## In3Al2B3P8 (P222, #16)
MACE-MPA-0 (machine-learned potential) results
G_Hill: 34.59 GPa
Young's modulus (Voigt–Reuss–Hill average): 91.24 GPa
maximum zone-centre phonon frequency ω_max of the modelled cell: 494.9 cm-1
Poisson's ratio (Voigt–Reuss–Hill average): 0.319
hardness (Vickers, empirical estimate): 5.222 GPa
polycrystalline P-wave velocity: 5.914 km/s

## TaNb2Mo5 (I4/mmm, #139)
PET-MAD-S 1.6 (machine-learned potential) results
G_Hill: 74.47 GPa
Young's modulus (Voigt–Reuss–Hill average): 194.1 GPa
second-order elastic constant C11: 258.4 GPa
second-order elastic constant C12: 137.2 GPa
second-order elastic constant C13: 98.14 GPa
second-order elastic constant C33: 297.6 GPa

## PdPt2AgO6 (Cmmm, #65)
MACE-MPA-0 (machine-learned potential) results
G_Hill: 52.52 GPa
Young's modulus (Voigt–Reuss–Hill average): 141.1 GPa
maximum zone-centre phonon frequency ω_max of the modelled cell: 582.7 cm-1
Pt3AgO6–Pd3AgO6 mixing energy (Cmmm endmembers as reference): -37.30 meV atom⁻¹
Poisson's ratio (Voigt–Reuss–Hill average): 0.343
polycrystalline P-wave velocity: 4.784 km/s

## MgZnPt3Si (R3m, #160)
PET-OMAD-S (machine-learned potential) results
G_Hill: 55.29 GPa
Young's modulus (Voigt–Reuss–Hill average): 149.4 GPa
Mg2Pt3Si–Zn2Pt3Si mixing energy (R-3m endmembers as reference): -15.84 meV atom⁻¹
Poisson's ratio (Voigt–Reuss–Hill average): 0.351

## Si4SOSe6 (Cm, #8)
MACE-MPA-0+D3(BJ) (machine-learned potential) results
G_Hill: 9.06 GPa
Young's modulus (Voigt–Reuss–Hill average): 23.18 GPa
maximum zone-centre phonon frequency ω_max of the modelled cell: 740.0 cm-1
Poisson's ratio (Voigt–Reuss–Hill average): 0.279

## LaY3O6 (Cm, #8)
PET-MAD-S 1.6 (machine-learned potential) results
G_Hill: 44.56 GPa
Young's modulus (Voigt–Reuss–Hill average): 118.2 GPa
La2O3–Y2O3 mixing energy (P-3m1 endmembers as reference): 21.03 meV atom⁻¹
Poisson's ratio (Voigt–Reuss–Hill average): 0.326
polycrystalline P-wave velocity: 5.458 km/s
transverse wave speed cT in a polycrystalline solid: 2.772 km/s

## Cu2Pd8Pt (C2/m, #12)
MACE-MPA-0 (machine-learned potential) results
G_Hill: 52.96 GPa
Young's modulus (Voigt–Reuss–Hill average): 142.7 GPa
maximum zone-centre phonon frequency ω_max of the modelled cell: 191.1 cm-1
Poisson's ratio (Voigt–Reuss–Hill average): 0.347
polycrystalline P-wave velocity: 4.365 km/s
transverse wave speed cT in a polycrystalline solid: 2.110 km/s

## MgCd2ZnO4 (Cmmm)
PBEsol results
G_Hill: 48.58 GPa
Young's modulus (Voigt–Reuss–Hill average): 130.0 GPa
Poisson's ratio (Voigt–Reuss–Hill average): 0.338
polycrystalline P-wave velocity: 5.452 km/s
transverse wave speed cT in a polycrystalline solid: 2.696 km/s
Debye temperature from elastic wave velocities: 396.3 K

## AuSn5P4 (I4/mmm, #139)
PET-MAD-S 1.6 (machine-learned potential) results
G_Hill: 32.42 GPa
Young's modulus (Voigt–Reuss–Hill average): 84.91 GPa
second-order elastic constant C11: 115.0 GPa
second-order elastic constant C12: 70.10 GPa
second-order elastic constant C13: 37.07 GPa
second-order elastic constant C33: 149.9 GPa

## SrAu3Sn3 (Pmmn, #59)
SevenNet-0 (machine-learned potential) results
remark: doubtful: it relaxed to a cell whose proportions differ from the given one's by over 8%
G_Hill: 9.65 GPa
Young's modulus (Voigt–Reuss–Hill average): 27.38 GPa
Poisson's ratio (Voigt–Reuss–Hill average): 0.418
polycrystalline P-wave velocity: 2.652 km/s
transverse wave speed cT in a polycrystalline solid: 0.995 km/s
Debye temperature from elastic wave velocities: 114.7 K

## Ta4OsRu3 (C2, #5)
PET-MAD-S 1.6 (machine-learned potential) results
G_Hill: 94.46 GPa
Young's modulus (Voigt–Reuss–Hill average): 246.5 GPa
maximum zone-centre phonon frequency ω_max of the modelled cell: 209.6 cm-1
TaRu–TaOs mixing energy (Imma endmembers as reference): -5.574 meV atom⁻¹
Poisson's ratio (Voigt–Reuss–Hill average): 0.305
polycrystalline P-wave velocity: 4.603 km/s

## Pt3Cu2 (P-3m1)
MEAM (force field) results
G_Hill: 57.66 GPa
Young's modulus (Voigt–Reuss–Hill average): 158.5 GPa
second-order elastic constant C11: 344.3 GPa
second-order elastic constant C12: 193.8 GPa
second-order elastic constant C13: 159.3 GPa
second-order elastic constant C33: 233.1 GPa